Calculated properties

Task: estimate the DFT-LDA result for CsN$_{3}$ in R$\bar{3}$m, #166.
Answer: c$_{13}$ 21.85 GPa, c$_{33}$ 40.08 GPa, c$_{44}$ 0.94 GPa, isotropic Poisson ratio (VRH) 0.448, polycrystalline P-wave velocity 2.914 km/s and transverse acoustic velocity v$_{T}$ in polycrystalline form 0.893 km/s

Task: estimate the HSE result for PdCuGa$_{2}$ in P4/mmm, #123.
Answer: c$_{13}$ 124.0 GPa, c$_{33}$ 127.6 GPa, c$_{44}$ 54.67 GPa, isotropic Poisson ratio (VRH) 0.419, polycrystalline P-wave velocity 4.106 km/s and transverse acoustic velocity v$_{T}$ in polycrystalline form 1.531 km/s

Q: What does GGA-PBEsol give for Al$_{3}$AsSb$_{2}$ in P3m1, #156?
A: The c$_{13}$ is 31.88 GPa, the c$_{33}$ is 114.1 GPa, the c$_{44}$ is 27.56 GPa, the isotropic Poisson ratio (VRH) is 0.273, the theoretical Vickers hardness (H$_{v}$, empirical model) is 4.714 GPa and the polycrystalline P-wave velocity is 4.950 km/s.

Q: What does HSEsol give for RbIBr$_{2}$ in R$\bar{3}$m, #166?
A: The c$_{13}$ is 5.67 GPa, the c$_{33}$ is 18.60 GPa, the c$_{44}$ is 5.73 GPa, the isotropic Poisson ratio (VRH) is 0.329, the polycrystalline P-wave velocity is 1.951 km/s and the transverse acoustic velocity v$_{T}$ in polycrystalline form is 0.985 km/s.

Q: What does HISS give for CdCaTe$_{2}$ in P4/mmm, #123?
A: The c$_{13}$ is 25.54 GPa, the c$_{33}$ is 88.16 GPa, the c$_{44}$ is 20.18 GPa, the isotropic Poisson ratio (VRH) is 0.272, the polycrystalline P-wave velocity is 3.772 km/s and the transverse acoustic velocity v$_{T}$ in polycrystalline form is 2.111 km/s.

Q: What does GGA-PBEsol give for Mg$_{2}$BeHgS$_{4}$ in R3m, #160?
A: The c$_{13}$ is 45.73 GPa, the c$_{33}$ is 125.0 GPa, the c$_{44}$ is 15.09 GPa, the isotropic Poisson ratio (VRH) is 0.368, the polycrystalline P-wave velocity is 4.788 km/s and the transverse acoustic velocity v$_{T}$ in polycrystalline form is 2.186 km/s.

Q: What does rVV10 give for VPt2S3Se3 in P3m1?
A: The c$_{13}$ is 31.86 GPa, the c$_{33}$ is 38.10 GPa, the c$_{44}$ is 21.82 GPa, the largest atomic spin magnetic moment is 1.331 μB and the isotropic Poisson ratio (VRH) is 0.276.

Task: estimate the GGA-PBEsol result for HfAgCu in I4mm, #107.
Answer: c$_{13}$ 121.3 GPa, c$_{33}$ 204.5 GPa, c$_{44}$ 63.38 GPa, Drude plasma energy ħω_p averaged over directions 3.083 eV, free-carrier plasma energy in the ab plane 3.393 eV and intraband plasma frequency ω$_{p}$ (E ∥ c) 2.344 eV

Q: What does GGA-PBEsol give for Al3P2N in I-4m2?
A: The c$_{13}$ is 85.77 GPa, the c$_{33}$ is 128.4 GPa, the c$_{44}$ is 65.41 GPa, the isotropic Poisson ratio (VRH) is 0.287, the theoretical Vickers hardness (H$_{v}$, empirical model) is 8.145 GPa and the polycrystalline P-wave velocity is 8.271 km/s.

Q: What does GGA-PBEsol give for Cu$_{2}$HgI$_{4}$ in P$\bar{4}$2m, #111?
A: The c$_{13}$ is 18.02 GPa, the c$_{33}$ is 28.53 GPa, the c$_{44}$ is 12.93 GPa, the isotropic Poisson ratio (VRH) is 0.308, the polycrystalline P-wave velocity is 2.435 km/s and the transverse acoustic velocity v$_{T}$ in polycrystalline form is 1.283 km/s.

Q: What does HSE give for NaPt$_{2}$Se$_{3}$ in R$\bar{3}$m, #166?
A: The c$_{13}$ is 17.30 GPa, the c$_{33}$ is 32.36 GPa, the c$_{44}$ is 5.37 GPa, the isotropic Poisson ratio (VRH) is 0.314, the polycrystalline P-wave velocity is 2.630 km/s and the transverse acoustic velocity v$_{T}$ in polycrystalline form is 1.369 km/s.

Q: What does GGA-PBEsol give for Mg$_{2}$NiAg in P4/mmm, #123?
A: The c$_{13}$ is 76.83 GPa, the c$_{33}$ is 88.27 GPa, the c$_{44}$ is 64.16 GPa, the isotropic Poisson ratio (VRH) is 0.328, the polycrystalline P-wave velocity is 4.698 km/s and the transverse acoustic velocity v$_{T}$ in polycrystalline form is 2.377 km/s.

Q: What does BEEF-vdW give for SrZnC$_{2}$O$_{6}$ in R$\bar{3}$, #148?
A: The c$_{13}$ is 52.83 GPa, the c$_{33}$ is 89.92 GPa, the c$_{44}$ is 28.03 GPa, the isotropic Poisson ratio (VRH) is 0.340, the polycrystalline P-wave velocity is 5.649 km/s and the transverse acoustic velocity v$_{T}$ in polycrystalline form is 2.784 km/s.

Task: estimate the GGA-PBEsol result for CsMg$_{4}$PAs$_{2}$ in P4/mmm, #123.
Answer: c$_{13}$ 11.04 GPa, c$_{33}$ 42.01 GPa, c$_{44}$ 12.34 GPa, isotropic Poisson ratio (VRH) 0.218, polycrystalline P-wave velocity 4.151 km/s and transverse acoustic velocity v$_{T}$ in polycrystalline form 2.493 km/s

Task: estimate the BEEF-vdW result for CdZr$_{2}$Al in P4/mmm, #123.
Answer: c$_{13}$ 63.30 GPa, c$_{33}$ 137.6 GPa, c$_{44}$ 69.82 GPa, isotropic Poisson ratio (VRH) 0.287, polycrystalline P-wave velocity 4.839 km/s and transverse acoustic velocity v$_{T}$ in polycrystalline form 2.646 km/s

Task: estimate the r²SCAN result for LaRhF$_{6}$ in R$\bar{3}$, #148 (remark: doubtful: it relaxed to a cell whose proportions differ from the given one's by over 8%).
Answer: c$_{13}$ 16.03 GPa, c$_{33}$ 49.27 GPa, c$_{44}$ 24.19 GPa, isotropic Poisson ratio (VRH) 0.245, polycrystalline P-wave velocity 2.593 km/s and transverse acoustic velocity v$_{T}$ in polycrystalline form 1.507 km/s

Q: What does BEEF-vdW give for CdSnTeO$_{6}$ in P312, #149?
A: The c$_{13}$ is 51.97 GPa, the c$_{33}$ is 110.5 GPa, the c$_{44}$ is 28.63 GPa, the isotropic Poisson ratio (VRH) is 0.313, the polycrystalline P-wave velocity is 5.066 km/s and the transverse acoustic velocity v$_{T}$ in polycrystalline form is 2.644 km/s.

Task: estimate the GGA-PBEsol result for BaPdZnAl in R3m.
Answer: c$_{13}$ 19.55 GPa, c$_{33}$ 81.00 GPa, c$_{44}$ 8.50 GPa, Drude plasma energy ħω_p averaged over directions 4.968 eV, free-carrier plasma energy in the ab plane 5.781 eV and intraband plasma frequency ω$_{p}$ (E ∥ c) 2.684 eV

Q: What does HSE give for LiIrO$_{2}$ in R$\bar{3}$m, #166?
A: The c$_{13}$ is 67.87 GPa, the c$_{33}$ is 159.2 GPa, the c$_{44}$ is 16.96 GPa and the isotropic Poisson ratio (VRH) is 0.375.

Task: estimate the HSE06+D3(BJ) result for Sr2AsPS6 in R3.
Answer: c$_{13}$ 10.36 GPa, c$_{33}$ 32.37 GPa, c$_{44}$ 2.55 GPa and isotropic Poisson ratio (VRH) 0.376

Q: What does HISS give for NiCuBi$_{2}$ in P$\bar{3}$m1, #164?
A: The c$_{13}$ is 59.57 GPa, the c$_{33}$ is 124.0 GPa, the c$_{44}$ is 39.41 GPa, the isotropic Poisson ratio (VRH) is 0.321, the polycrystalline P-wave velocity is 3.451 km/s and the transverse acoustic velocity v$_{T}$ in polycrystalline form is 1.771 km/s.

Task: estimate the GGA-PBEsol result for Cu$_{2}$CdGeS$_{4}$ in I$\bar{4}$2m, #121.
Answer: c$_{13}$ 66.89 GPa, c$_{33}$ 98.56 GPa, c$_{44}$ 39.64 GPa, isotropic Poisson ratio (VRH) 0.337, polycrystalline P-wave velocity 5.023 km/s and transverse acoustic velocity v$_{T}$ in polycrystalline form 2.488 km/s

Q: What does GGA-PBEsol give for Tl₂AgIrCl₆ in No. 164?
A: The c$_{13}$ is 5.39 GPa, the c$_{33}$ is 27.36 GPa, the c$_{44}$ is 1.80 GPa, the isotropic Poisson ratio (VRH) is 0.340, the polycrystalline P-wave velocity is 1.905 km/s and the transverse acoustic velocity v$_{T}$ in polycrystalline form is 0.938 km/s.

Task: estimate the GGA-PBEsol result for CdP$_{2}$O$_{6}$ in P$\bar{3}$1m, #162.
Answer: c$_{13}$ 81.90 GPa, c$_{33}$ 219.4 GPa, c$_{44}$ 49.51 GPa, isotropic Poisson ratio (VRH) 0.288, polycrystalline P-wave velocity 7.602 km/s and transverse acoustic velocity v$_{T}$ in polycrystalline form 4.147 km/s